- SiTe (Cmc21, #36), atomically thin sheet, 1L: DFT-LDA ΔHf 0.09 eV per atom
- barium palladium bismuth antimonide (BaPdBiSb) (Cmcm, #63): vdW-DF3-opt2 (remark: doubtful: it includes the strain energy of another functional's geometry) ΔHf -0.75 eV per atom